## an extra Br atom in amorphous Ru50Ta50, in one cell, at the most stable site, with nearby atoms Ru 2.43, Ru 2.49, Ta 2.50, Ru 2.63, Ta 2.65, Ta 2.72, Ta 3.20 Å away
r²SCAN results
remark: a most stable site has a host atom moved to another place, and a lower one may have been missed; a learned potential made the glass
Bader charge of Br: -0.67 e
rough partial volume of Br: 20.5 Å³
largest displacement of a host atom (one of Ru): 3.35 Å

## diamond cubic Si [Fd-3m], Bi on Si's site next to C on Si's site, charge 0, spin 1/2, about C3v symmetry, nucleus: Si with 4 Si at 2.35 to 2.36 Å, 9.35 Å from the atom with the most spin, mean of 3 alike
PBEsol on HSE06 geometries results
net spin on the atom (in its Voronoi cell): 0.004 electrons

## rutile TiO2 with 2 Sc for Ti and 1 O vacancy in 24 formula units, lowest arrangement found, stress-free, space group P1, the ideal rutile cell's axes a ≤ b
r2SCAN+rVV10 results
remark: this method missed its lab check; the cell is polar, so this may be a frozen ferroelectric's response; undoped rutile TiO2 comes out much too soft
soft-mode frequency along a: 32 cm-1
soft-mode frequency along b: 32 cm-1
soft-mode frequency along c: 62 cm-1
soft-mode share of the ionic permittivity along a: 0.54
soft-mode share of the ionic permittivity along b: 0.49
soft-mode share of the ionic permittivity along c: 0.11

## NiAl [#221], stretched along [221], otherwise unconstrained
r²SCAN results
remark: not checked against measurements; approximate; only a few wavevectors were tested
true stress at the first instability (by a soft phonon): 19.6 GPa
engineering tensile strain at the first instability: 9.9 %

## amorphous mixed oxide of indium, gallium and zinc in the atomic proportions 4:1:1, O atom (of a hydroxyl; neighbours In at 2.09 Å (which has 6 O), In at 2.19 Å (5 O); H at 0.976 Å; 0.98 Å from the defect) at interstitial H (charge +1; as a hydroxyl; nearest metals Zn at 2.5 Å, In at 2.6 Å, In at 2.6 Å, In at 3.3 Å and Zn at 3.4 Å), 1 eV broadening applied, energy calibrant: measured ZnO peak
LAK with a full core hole on r2SCAN geometries results
remark: not checked against measurements; a learned potential made the glass
peak cross-section of the O K-edge absorption (1st of 2 peaks): 1.15 Mb
peak cross-section of the O K-edge absorption (2nd of 2 peaks): 1.01 Mb

## NH2NH on C2H5/Ru(10-15) at a precoverage of 5.9 C2H5/nm², supercell area of 1.35 nm²
RPBE//rev-vdW-DF2 results
remark: the same calculation in rev-vdW-DF2 missed its lab check on clean surfaces; the layer rearranges into a higher form than its reference, and a lower one may exist; the layer has a lower arrangement that the search missed; the search may have missed a lower arrangement of the layer
formation energy (against NH3(g) and H2(g)): 2.47 eV
change in adsorption energy from the clean surface (positive if weaker): 1.52 eV

## amorphous indium zinc oxide with an atomic In:Zn ratio of 1:3, O atom (neighbours Zn at 1.95 Å (which has 4 O), Zn at 2.14 Å (5 O), In at 2.24 Å (5 O), In at 2.27 Å (6 O)), pristine, quenched model 6, 1 eV broadening, energies calibrated against the measured ZnO peak
LAK with a full core hole on r2SCAN geometries results
remark: such values missed their lab check; a learned potential made the glass
onset of the O K-edge absorption (where the cross-section reaches 0.25 Mb): 531.50 eV
centroid of the O K-edge absorption (over 528 to 548 eV): 537.90 eV
peak energy of the O K-edge absorption (1st of 4 peaks): 533.6 eV
peak energy of the O K-edge absorption (2nd of 4 peaks): 535.0 eV
peak energy of the O K-edge absorption (3rd of 4 peaks): 536.9 eV
peak energy of the O K-edge absorption (4th of 4 peaks): 541.3 eV

## bare (0001)-oriented cobalt surface, O atom (bonded to H and O) of intact adsorbed H2O2, adsorbed at a surface density of 1.19 × 10¹⁴ per cm²
r2SCAN ΔSCF on r2SCAN+rVV10 geometries results
remark: at best metastable, as a reacted form is lower
core-level O 1s binding energy (from the Fermi level, calibrated to one measured line): 531.58 eV

## (Ga + Cl)-doped rutile TiO2 (16-f.u. cell, 1 Ti replaced with Ga, 1 O replaced with Cl), lowest-energy configuration found, relaxed to zero stress, space group Cm, parent rutile axes with a ≤ b
PBEsol on r2SCAN+rVV10 geometries results
remark: not checked against measurements; the rutile cell can't hold a distortion that may lower it
mean Born effective charge of Ti along a: 5.71 e
mean Born effective charge of Ti along b: 5.71 e
mean Born effective charge of Ti along c: 7.22 e
mean Born effective charge of Ga along a: 4.02 e
mean Born effective charge of Ga along b: 4.02 e
mean Born effective charge of Ga along c: 4.13 e

## the reaction SiH3N(CH3)2* → N(CH3)2* + SiH3* on Si-terminated TaSi2(10-12) precovered with 7.9 Cl per nm², 1.53 nm² cell
RPBE//rev-vdW-DF2 results
remark: the layer has a lower arrangement that the search missed; the surface itself rearranges; the layer rearranges into a higher form than its reference, and a lower one may exist; may include a further rebuilding of the surface; any barrier to entering the layer is left out
energy of the transition state relative to the gas-phase reactant: 1.76 eV

## reaction AlCpI2* → AlCpI* + I* on Al/Co-terminated CoAl(110)
rev-vdW-DF2 results
remark: this method missed its lab check; a bond is so stretched that an adsorbate may be little more than its pieces; an adsorbate's ring lies on the surface, and has nearly left its metal; close to its periodic image, so may depend on the cell's size
activation barrier from the adsorbed reactant: 0.43 eV

## single manganese atom on the (110) face of rhodium
PBEsol results
remark: the same calculation in r2SCAN+rVV10 missed its lab check on barriers
hopping diffusion barrier in the easiest direction: 0.372 eV
hopping diffusion barrier in the second easiest direction: 1.371 eV
barrier for exchange with a surface atom: 0.776 eV

## unpassivated germanium (100) in the p(2×2) tilted-dimer structure, Cl atom (bonded to B, and to Ge of the surface) of intact adsorbed BCl3, adsorbed at a surface density of 0.78 × 10¹⁴ per cm²
HSE06 ΔSCF on r2SCAN+rVV10 geometries results
remark: not checked against measurements; partly dissociated, with a bond stretched by over 18%; at best metastable, as a reacted form is lower
core-level Cl 2p3/2 binding-energy shift (relative to Cl bonded to B in gaseous BCl3): -3.38 eV

## monoclinic HfO2, S(O) center, charge +4, on the O site with 3 Hf at 2.04 to 2.14 Å, atom: Hf with 6 O at 2.02 to 2.26 Å and 1 S at 2.51 Å, 2.4 Å from the defect
r²SCAN results
remark: metastable, as the same atoms form a lower defect
Bader charge of Hf (ground state): 2.54 e
change in the Bader charge of Hf (from the perfect crystal): -0.11 e

## HfZrO4 [Pc], interstitial N, net spin 1 μB at charge +4 and 0 μB at charge +3, in a metastable form at charge +4
HISS results
remark: one charge is never the lowest (negative U); the host also self-traps holes; such values missed their lab check
vertical photoionization energy (hole release from charge +4): 2.11 eV

## the aqueous cleavage of the Si-O bond of Si(OH)3-OCH3 (a cluster model of deposited SiO2) by H3PO4, 3 further explicit waters, etchant at 1 mol/L, associative path
ωB97M-V/SMD//B3LYP-D4 results
remark: this method missed its lab check; in ωB97M-V/SMD it lies below a neighboring minimum, so is no barrier from that side
Gibbs energy of the first transition state relative to the separated reactants (Si-O forms, 25 °C): 50.6 kJ/mol
Gibbs energy of the third transition state relative to the separated reactants (Si-O breaks, 25 °C): 47.8 kJ/mol

## amorphous indium gallium oxide with an atomic In:Ga ratio of 2:1, O atom (bonded to 2 In and 1 Ga; to 3 In and 1 Ga without the defect; 2.61 Å from the defect) at interstitial H (charge -1; as a hydroxyl; nearest metals Ga at 2.4 Å, In at 2.5 Å, In at 2.7 Å, In at 2.7 Å and In at 2.8 Å)
r²SCAN results
remark: not checked against measurements; a learned potential made the glass; metals trap two of the electrons, and in HSE06 such forms are almost never as stable as charge +1; without the cell's charged background, about 0.2 eV higher per unit of positive charge; with the core hole its sign may differ
initial-state O 1s binding-energy shift (relative to its element's mean in the defect-free film): -0.06 eV
initial-state O 1s binding-energy shift (relative to the same atom without the defect): -0.18 eV

## amorphous SiO2 (1.4 free OH per nm²), reaction Si(SCH3)4* + 4 H* (on O) → Si vacancy holding 4 H + Si(SCH3)4(g) at a top Si atom (originally bonded to 4 O), 1.45 nm² supercell
HSE06-D3(BJ)//r2SCAN+rVV10 results
remark: not checked against measurements; a state may be metastable; another Si also takes a fifth neighbour, which the equation doesn't show; one patch of a glass that a learned potential made; the site is in a strained three-membered ring; the surface is metastable, as it has a lower form
desorption energy of the etch product: 1.26 eV

## hexagonal GeO2, nearest-neighbor N(O)–N(O) pair, charge +1, spin 1/2, about C1 symmetry, nucleus: N with 1 N at 1.35 Å and 2 Ge at 1.92 to 1.96 Å, part of the defect, 1.35 Å from the atom with the most spin
HSE06 results
principal ¹⁴N hyperfine value (smallest in size): 1.48 MHz
principal ¹⁴N hyperfine value (middle in size): 2.21 MHz
principal ¹⁴N hyperfine value (largest in size): 73.8 MHz
core-polarization part of the isotropic ¹⁴N hyperfine coupling: -24.0 MHz

## H_i in a-Ga-Zn-O (Ga:Zn = 2:1), simulation cell of 168 atoms, sample ID 7, Fermi level at the conduction band bottom, energies vs. ½H2
HISS results
remark: a learned potential made the glass; not checked against measurements
formation energy at the most stable site (charge +1): -0.11 eV

## Hf(NMe2)4 adsorbed on Pt(111), with a quarter layer of O in fcc hollows (2×2), molecular adsorption, coverage 0.94 nm⁻²
vdW-DF2 results
remark: partly dissociated, with a bond stretched by over 18%; at best metastable, as a reacted form is lower in r2SCAN+rVV10; a bond of the surface opens
shortest bond from adsorbate Hf to surface O: 1.93 Å

## 4H-SiC, nearest-neighbor C(Si)–Sc(Si) pair, charge-state-specific ground-state geometry
HSE06 results
remark: its two charges lie on unlike sites or axes; not checked against measurements
transition level above valence band (0/-1): 1.14 eV
pressure coefficient of the transition level's height above the valence band (0/-1): -29 meV/GPa
pressure coefficient of the transition level's depth below the conduction band (0/-1): 32 meV/GPa

## lone aluminum adatom at a B step on Al(111) whose edge has tantalum in every second site
transition-state theory on RPBE with r2SCAN+rVV10's prefactor results
remark: the same calculation in r2SCAN+rVV10 missed its lab check on barriers; the added element's arrangement is assumed; the prefactor is assumed, and may be tenfold off
rate per path of descending the step by exchange (25 °C): 2.2e+10 s⁻¹
rate per path of descending the step by exchange (100 °C): 5.8e+10 s⁻¹

## interstitial hydrogen in amorphous indium tungsten zinc oxide (In:W:Zn = 3:1:2), E_F − E_CBM = 0, Δμ = 0 with respect to ½H2
HSE06 results
remark: a learned potential made the glass; not checked against measurements; single trapped electrons weren't searched, and may be lower in hybrids
standard deviation over sites of the formation energy (charge +1): 0.20 eV
standard deviation over sites of the formation energy (charge -1): 0.48 eV
standard deviation over sites of the formation energy (charge -1, counting only the hydride at -1): 0.39 eV

## gas-phase ligand exchange between IrCl3 and SiH2Cl2 to form IrHCl2 and SiHCl3
ωB97M-V//ωB97X-D3(BJ) results
remark: not checked against measurements; strong spin-orbit coupling is left out
transition-state enthalpy at 298 K (relative to the separated reactants, triplet path, step 2 of 2): -65.6 kJ/mol

## amorphous indium gallium oxide with an atomic In:Ga ratio of 1:1, O atom (bonded to 2 In and 1 Ga; 3.65 Å from the defect) at interstitial H (charge -1; as a hydroxyl; nearest metals Ga at 2.5 Å, In at 2.5 Å, In at 2.7 Å, In at 2.7 Å and In at 2.8 Å)
HSE06 on r2SCAN geometries results
remark: such values missed their lab check; a learned potential made the glass; it may ionize in a larger cell; metals trap two of the electrons, and in HSE06 such forms are almost never as stable as charge +1; includes a lasting rearrangement of the glass
quadrupole coupling C_Q of ¹⁷O: 3.12 MHz

## the reaction SiCl2* → SiCl* + Cl* on Si-terminated Mo3Si(110) precovered with 14.8 N per nm², 1.35 nm² cell
RPBE//rev-vdW-DF2 results
remark: the layer has a lower arrangement that the search missed; the surface itself rearranges; may include a further rebuilding of the surface
energy of the transition state less that on the clean surface, both relative to the gas: 0.57 eV

## gaseous Si(NMe2)(OMe)2, name: (dimethylamido)dimethoxosilicon
binary-encounter-Bethe (BEB) theory on Hartree-Fock orbitals with an ωB97M-V threshold results
remark: this method missed its lab check
peak total electron-impact ionization cross section: 18.7 Å²

## amorphous Ga-Zn oxide (Ga:Zn = 1:5), Zn atom (bonded to 5 O; to 4 O without the defect; 3.99 Å from the defect) at interstitial H (charge -1; as a hydroxyl; nearest metals Zn at 2.3 Å, Zn at 2.4 Å, Zn at 2.6 Å, Ga at 2.6 Å and Zn at 2.6 Å)
LAK on r2SCAN geometries results
remark: such values missed their lab check; a learned potential made the glass; metals trap two of the electrons, and in HSE06 such forms are almost never as stable as charge +1; includes a lasting rearrangement of the glass
quadrupole coupling C_Q of ⁶⁷Zn: -25.9 MHz

## wurtzite AlN [#186], nearest-neighbor C(N)–Hf(Al) pair, charge +1, spin 1/2, about C3v symmetry, nucleus: Al with 4 N at 1.89 to 1.90 Å, 2.87 Å from the atom with the most spin
DD-PBE0 on HSE06 geometries results
remark: the isotropic part lacks core polarization
isotropic ²⁷Al hyperfine coupling a: 7.42 MHz
axial ²⁷Al hyperfine coupling b (A∥ = a + 2b): 0.34 MHz

## wurtzite GaN [P63mc], Ca on Ga's site next to Sn on Ga's site, charge +1, spin 1/2, about C1 symmetry, nucleus: Ga with 4 N at 1.92 to 1.96 Å, 1.96 Å from the atom with the most spin
HSE06 results
quadrupole coupling eQVzz/h of ⁶⁹Ga: 22.1 MHz
field-gradient asymmetry η: 0.35
net spin on the atom (in its Voronoi cell): -0.008 electrons
net s spin on the atom (in its PAW sphere): -0.005 electrons
net p spin on the atom (in its PAW sphere): -0.011 electrons
net d spin on the atom (in its PAW sphere): 0.008 electrons

## C on Si's site with added H near the interface of nitrided SiO2 on 4H-SiC(11-20), 2.3 Å into the 4H-SiC from interface 1
r²SCAN results
remark: one site in one model; not checked against measurements
binding energy (positive if bound) relative to interstitial H 6.8 Å into the 4H-SiC (Fermi level at the CBM of 4H-SiC): 1.95 eV